Crystal, Symmetry, System, Method, Mean atomic volume [Å3/atom]
rhombohedral Mo2Si3C5, #160, uniaxially strained by -0.5% along [0001], vdW-DF3-opt1, 11
tetragonal Hg2SiS4, #82, -, MACE-MPA-0 (machine-learned potential), 24